We ran HSE06 on the Cl_O defect in a-In-Ga-Zn-O with a cation ratio of In:Ga:Zn = 1:2:1 (fourfold oxygen site, bonds before substitution 1.84 and 1.93 Å to Ga, 2.10 Å to In and 2.30 Å to Zn, εF at the CBM, ½Cl2 and ½O2 as references) (remark: a learned potential made the glass; not checked against measurements; one site in one model; the ion has left its site, so it's more like an interstitial near a neutral vacancy; includes a lasting rearrangement of the glass) and found that its defect formation energy E^f[X^q] for q = -1 is 3.22 eV. We ran HISS on the Si-on-C substitutional center near the interface of SiO2 with the polar basal planes of 4H-SiC (0.4 Å inside 4H-SiC from interface 2, where its C face (000-1) meets SiO2, site bonded to 4 Si) (remark: one site in one model; the same calculation in HSE06 missed its lab check) and found that its position of the +1/0 charge transition level relative to the valence-band maximum of 4H-SiC is 0.48 eV. We ran HSE06 (relaxed in HSE06) on the N dopant at the O site of amorphous In-Zn-O with cation ratio In:Zn = 1:3 (O site originally coordinated by three Zn at 1.96, 1.96 and 1.99 Å and one In at 2.18 Å) (remark: a learned potential made the glass; not checked against measurements, and a related check on crystals missed; the RPA puts such levels lower in energy; one site in one model; may include the glass's own relaxation) and found that its (+/-) level's depth below the conduction band minimum is 0.66 eV. We ran LAK + Boltzmann transport with a constant mean free path on A15 Ta3Sb (DFT-r2SCAN optimised crystal structure) (remark: not checked against measurements) and found that its three-axis-averaged transverse orbital Δρ/ρ(0) at Bℓ = 100 T nm (ℓ the mean free path) is 4.7 %, its three-axis-averaged transverse orbital Δρ/ρ(0) at Bℓ = 1000 T nm (ℓ the mean free path) is 110 %, its orbital contribution to the longitudinal magnetoresistance at Bλ = 100 T nm, averaged over x, y and z is 1.4 % and its orbital contribution to the longitudinal magnetoresistance at Bλ = 1000 T nm, averaged over x, y and z is 16 %. When a Ga dangling bond (backed by three N) with added H near the interface of SiO2 on GaN(1-100) (0.6 Å deep in GaN, measured from interface 1) is calculated with HSE06 (remark: one site in one model; a lower structure may be missing; the passivant doesn't stay bonded at the defect; the defect moves or rebonds away from this site; not checked against measurements), the binding energy (positive if bound) relative to interstitial H 5.7 Å into the GaN (Fermi level at the VBM of GaN) is 1.19 eV and the binding energy (positive if bound) relative to interstitial H 5.7 Å into the GaN (Fermi level at mid-gap of GaN) is 1.19 eV. When a F substitutional on O (F_O) in ordered Hf0.5Zr0.5O2 in P21 (ordered alloy structure, 2a position with a local environment of 2 Zr, 1 Hf and 1 O, site–neighbour distances averaging 2.21 Å) is calculated with DD-RSH-CAM (remark: a charge may not be stable; this method missed its lab check on levels), the 0–0 transition energy for hole capture starting from charge state 0 is 5.93 eV, the Franck–Condon shift for hole capture at charge 0 is 0.99 eV, the mean phonon energy of the q → q + 1 hole-capture transition with q = 0 is 71 meV, the Huang–Rhys factor (lower bound) for hole capture in the 0 charge state is 14.0, the classical hole capture barrier from the configuration coordinate diagram (initial charge 0) is 6.14 eV and the emission maximum assuming radiative hole capture by a center of charge 0 is 4.94 eV. When one Ta atom in Ir(100) (substitutional site, top surface layer) is calculated with RPBE on rescaled rev-vdW-DF2 geometries (remark: the same calculation in rev-vdW-DF2 missed its lab check on pure metals; the real surface reconstructs, unlike this one), the energy to replace one iridium atom with tantalum using the elemental solids as reservoirs is -1.51 eV and the energy of the impurity at this site relative to the same kind of site 3.8 Å deep (negative means more stable here) is 0.38 eV. We ran PBE0-D3(BJ)//ωB97X-D3(BJ) on Ni(CO)3(N2)(g) dissociating to Ni(CO)2(N2)(g) and CO(g) (remark: not checked against measurements) and found that its ΔE_diss(0 K) is 1.09 eV.